1. Ta2VPtN [P4/mmm]: r2SCAN meta-GGA magnitude of the V quadrupole coupling constant 7.12 MHz, highest ν_NQR(V) 1.53 MHz, EFG tensor eigenvalue V_zz for N 0.56 ×10²¹ V/m², asymmetry parameter of the electric field gradient at N 0.00, magnitude of the N quadrupole coupling constant 0.275 MHz, highest ν_NQR(N) 0.206 MHz
2. Au4La2Zn5 [Fmmm]: r2SCAN meta-GGA interband ε_2 at 0.5 eV 94, interband ε_2 at 0.75 eV 60, interband ε_2 at 1 eV 41, interband ε_2 at 1.25 eV 33, interband ε_2 at 1.5 eV 20, interband ε_2 at 2 eV 17